Si3H8* → SiH3SiH2SiH2* + H* on Si-terminated HfSi(210) (b < c < a) | harmonic transition-state theory on rev-vdW-DF2 (remark: this method missed its lab check on barriers; an adsorbate has partly split) | log10 of the forward rate constant in s⁻¹ (200 °C): 10.8 | log10 of the forward rate constant in s⁻¹ (300 °C): 11.2 | log10 of the forward rate constant in s⁻¹ (400 °C): 11.6 | log10 of the backward rate constant in s⁻¹ (300 °C, per site at unit coverages): 9.3
diamond-cubic Ge, manganese at a substitutional site (MnGe), at the measured lattice, charge -1, spin 2, about Cs symmetry, nucleus: Ge with 4 Ge at 2.43 to 2.46 Å, 4.02 Å from the atom with the most spin, mean of 2 alike | HSE06 hybrid DFT (remark: the isotropic part lacks core polarization) | isotropic ⁷³Ge hyperfine coupling a: -3.18 MHz | axial ⁷³Ge hyperfine coupling b (A∥ = a + 2b): -0.12 MHz
decomposition of surface-bound Si2H6 to surface-bound SiH3SiH2 and H on Mo(110) with 6.2 coadsorbed I atoms per nm², A = 1.12 nm² | harmonic transition-state theory on rev-vdW-DF2 (remark: this method missed its lab check on clean surfaces' barriers; any barrier to entering the layer is left out; the saddle is mainly another motion than the bond's breaking; may be too fast, as any rise to the separated fragments isn't counted; a reactant or product has no intact minimum) | log10 of the reaction probability per collision from the gas (300 °C, if the layer doesn't block it): -2.2
the aqueous conversion of [NbO(H3SiO4)2(OH)(H2O)2] (distorted octahedral, singlet, ligand bound by 2 O, protonated at O ×6) to [NbO(H3SiO4)2(OH)(H2O)] (square pyramidal, singlet, ligand bound by 2 O, protonated at O ×6), balanced by liquid water; ligand, in any protonation state: silicate | ωB97M-V/SMD//B3LYP-D4 with no outer waters (remark: not checked against measurements) | standard Gibbs energy change at 25 °C: 7.2 kJ/mol
zincblende InP [No. 216], potassium substitutional on indium (KIn), charge state -2, off-center K, free-carrier scattering neglected | PBEsol (partly with r²SCAN force constants) + T-matrix and Boltzmann transport (remark: the same calculation in r2SCAN missed its lab check on dopants that give free carriers; the defect's scattering is probably a little low) | threshold defect concentration (lowering the lattice thermal conductivity at 300 K by 10%): 6.6e+17 cm⁻³ | threshold defect concentration (lowering the lattice thermal conductivity at 300 K by 50%): 1.4e+19 cm⁻³
reaction AlH* → Al* + H* on Al/Cu-terminated η2-CuAl(001) (axes b < c < a) | RPBE//rev-vdW-DF2 | activation barrier from the adsorbed reactant: 0.63 eV
In-Ga-Zn oxide (amorphous, 3:1:1 metal atomic ratio), In atom (with a share of the trapped electrons; neighbours O at 2.08, 2.11 and 2.14 Å; nearest metal In at 2.76 Å; 1.56 Å from the defect) at an O vacancy with one H 3.6 Å away (charge -1; as H on metal; the missing O was bonded to 2 In and 1 Zn; the metals nearest to the vacant site are In at 1.6 Å, In at 2.1 Å, In at 2.2 Å, Zn at 2.6 Å and Zn at 3.1 Å) | LAK on r²SCAN geometries (remark: such values missed their lab check, which had only other elements; a learned potential made the glass; it may ionize in a larger cell; metals trap two of the electrons, and in HSE06 such forms are almost never as stable as charge +1) | quadrupole coupling C_Q of ¹¹⁵In: 285 MHz | field-gradient asymmetry η: 0.79
thermal ALD of NiSi on Ni/Si-terminated NiSi(010) (axes b < a < c) from Ni(CH2CHCH2)2, then Si2Cl6, then H2, doses: 10 Pa for 2 s then 100 Pa for 10 s then 100 Pa for 10 s, with 5 s purges | a mean-field microkinetic model on rev-vdW-DF2 (worse than guessing on published processes) (remark: this model missed its lab check; growth from the precursor alone may be false; the precursor already loosens a ligand as it lands; the model has no sink for the precursor's carbon, so any that stays limits growth; saturation is unsure, as dense layers rebuild the surface; unlimited, CVD-like growth from an endless supply of gas, off the film's composition, with solid C favoured) | net Ni growth per cycle (300 °C): 330 atoms/nm² | net Si growth per cycle (300 °C): 0.014 atoms/nm² | net Ni growth per cycle (400 °C): 12000 atoms/nm² | net Si growth per cycle (400 °C): 0.61 atoms/nm²
solid Fe(C5H4Br)(C5H5) (C5H4Br has SMILES Brc1ccc[cH-]1), molecular crystal, space group P21/c, 8 formula units per primitive cell | r²SCAN-D4//rev-vdW-DF2 (remark: the same calculation in rev-vdW-DF2 missed its lab check on differences between like compounds) | static sublimation energy (no vibrations): 78.8 kJ/mol | sublimation enthalpy at 298 K (estimated as the static energy minus 2RT): 73.8 kJ/mol | D4 dispersion part of the static sublimation energy: 49.6 kJ/mol
isolated slab of 10 cation layers cleaved from bulk rutile GeO2 (P42/mnm) along the (001) plane, 2×2 in-plane cell, uptake of 4 H2O per face per 78 Å² | r²SCAN on r²SCAN+rVV10 geometries (remark: the same calculation in r2SCAN+rVV10 missed its lab check) | surface energy (mean of both faces, relative to the crystal and free H2O at 0 K): 0.52 J/m2 | energy change from the bare film (per H2O taken up, negative if favorable): -2.161 eV
germanium interstitial in amorphous Ti38B25N37, relaxation started from the biggest holes in the network, averaged over sites | RPBE on r²SCAN geometries (remark: the same calculation in r2SCAN missed its lab check; a learned potential made the glass; other atoms move most in some hops; single hops understate the barrier to diffusion) | barrier of the easiest single hop: 0.87 eV | solution energy at the easiest hop's saddle (against bulk Ge): 2.76 eV
HfO2(-111) (monoclinic, hydroxylated, terminal OH 2.3/nm², bridging OH 2.3/nm²), band of the Hf-O stretch of O bonded to Hf and Si (one mode per cell) at the reacting site after the step O-H* + SiMe3Cl → O-SiMe3* + HCl, simulation cell of 1.3 nm² | rev-vdW-DF2 (remark: not checked against measurements; the product may have lower forms; less sure, as it couples to atoms that were held) | infrared intensity (per cell, field normal to the surface): 7.1 km/mol